DFT results

Calculations on rhombohedral double perovskite TaBiBa₂O₆ with DFT-PBEsol yield an average electron effective mass of 0.48 mₑ.
Calculations on trigonal ordered Cd₀.₃₇₅Zn₀.₆₂₅S (#156) with DFT (r2SCAN) yield an average electron effective mass of 0.21 mₑ.